Simulation summary

Calculations on V(La)^{0} in tetragonal LaPt2Si2 in P4/nmm (lanthanum-rich environment) with r2SCAN meta-GGA yield an unrelaxed defect formation energy of 4.94 eV and a net moment change of 0.0 Bohr magnetons.

With HSE06 hybrid DFT, we obtain for monoclinic Cs2GeSe4(001) in C2/m (Se termination above Cs, from the bulk band edges) an ionisation energy of 5.00 eV.

With DD-RSH-CAM, we obtain for Si(In) in rhombohedral ZnInGaO4 in R3m (remark: further charges may be stable) a trap level E_t − E_v (+1/0) of 4.44 eV and a trap depth E_c − E_t (+1/0) of 0.03 eV.

Calculations on monoclinic UH8C14O6(100) in C2/m (O termination above 4 H, from the bulk band edges) with HSE06 hybrid DFT yield an electron affinity χ of 4.01 eV.

Calculations on Zr(In) in monoclinic Bi3InSn2Se8 in C2/m with r2SCAN+rVV10 with HSE06 band edges yield a trap level E_t − E_v (+1/0) of 0.65 eV and a trap depth E_c − E_t (+1/0) of 0.00 eV.

Calculations on tetragonal Mg2ZnMoN4(101) in I-42m (half a layer of Zn termination above N, from the bulk band edges) with HSE06 hybrid DFT yield an ionisation energy of 5.45 eV.

Calculations on monoclinic Ba2Ir2Ga2B(20-1) in C2/m (Ga termination above Ir) with r2SCAN meta-GGA yield a surface energy per unit area of 0.82 J m-2.

With r2SCAN+U, we obtain for the (100) surface of TiV2O4 in Fd-3m (ending in half a plane of V2O4 over Ti) a lowest empty surface level below the bottom of the conduction band of 0.20 eV and an azimuthally averaged tensile surface stress of -0.8 N/m.

With r2SCAN with HSE06 band edges, we obtain for Zr(Bi) in monoclinic Bi2O3 in P2_1/c (Wyckoff site 4e at 0.07, 0.13, 0.16, growth conditions giving the lowest defect formation energy) a defect formation energy at the valence band maximum (q = +1) of -0.92 eV and a defect formation energy at the valence band maximum (q = -1) of 4.80 eV.

With r2SCAN meta-GGA, we obtain for a self-trapped hole (STH) in monoclinic ErMoO4Cl in C2/m an E_trap of 0.87 eV, an E_t − E_v of 2.20 eV and a lattice distortion energy of 1.33 eV.

With HSE06 hybrid DFT, we obtain for the vanadium self-interstitial in scheelite-type YVO4 (remark: further charges may be stable) a trap level E_t − E_v (+2/0) of 2.44 eV, a trap depth E_c − E_t (+2/0) of 1.96 eV, a trap level E_t − E_v (0/-1) of 3.80 eV and a trap depth E_c − E_t (0/-1) of 0.60 eV.

With r2SCAN with HSE06 band edges, we obtain for N(O) in monoclinic GeAs2O4 in P2_1/c (reduced coordinates (0.17, 0.23, 0.81), position 4e) a PL FWHM (300 K, electron capture, initial charge 0) of 0.63 eV.